{"formula": "tetragonal ordered AgIn0.5Al0.5Se2", "sg": "I-4", "case": "carriers: electrons", "xc": "PBEsol, with HSE06's band energies", "acoustic phonon contribution to electron resistivity (to the nearest 5%) [%]": 0.00, "conduction-band density-of-states mass from the HSE06 band structure [mₑ]": 0.14}
{"formula": "rhombohedral ordered In1.5Ga0.5O3", "sg": "R-3", "xc": "PBEsol, with HSE06's band energies", "acoustic phonon contribution to electron resistivity (to the nearest 5%) [%]": 0.00, "momentum relaxation time τm of electrons [fs]": 63, "μe (best axis, full e–ph matrix elements) [cm² V⁻¹ s⁻¹]": 480, "absolute value of the Seebeck coefficient S at n = 10¹⁸ cm⁻³ (n-type, same model) [μV K⁻¹]": 260, "conduction-band density-of-states mass from the HSE06 band structure [mₑ]": 0.23, "basal-plane electron mobility (tetragonal, trigonal or hexagonal crystal) [cm² V⁻¹ s⁻¹]": 480}
{"formula": "tetragonal AgCdZnAlTe4", "sg": "I-4", "case": "carriers: electrons", "xc": "PBEsol, with HSE06's band energies", "acoustic phonon contribution to electron resistivity (to the nearest 5%) [%]": 0.00, "conduction-band density-of-states mass from the HSE06 band structure [mₑ]": 0.13}
{"formula": "Ba2Sn4Te5S", "sg": "P-3m1", "case": "carriers: both", "xc": "PBEsol, with HSE06's band energies", "acoustic phonon contribution to electron resistivity (to the nearest 5%) [%]": 0.00, "conduction-band density-of-states mass from the HSE06 band structure [mₑ]": 0.28, "μh (best axis, full matrix elements) [cm² V⁻¹ s⁻¹]": 430, "μh ⊥ c (tetragonal, trigonal or hexagonal) [cm² V⁻¹ s⁻¹]": 430, "c-axis hole mobility (tetragonal, trigonal or hexagonal crystal) [cm² V⁻¹ s⁻¹]": 18, "weighted hole mobility μ(m*_DOS/me)^(3/2) [cm² V⁻¹ s⁻¹]": 33}
{"formula": "tetragonal CuBe2BSe4", "sg": "I-42m", "case": "carriers: electrons", "xc": "PBEsol, with HSE06's band energies", "acoustic phonon contribution to electron resistivity (to the nearest 5%) [%]": 15, "conduction-band density-of-states mass from the HSE06 band structure [mₑ]": 0.59}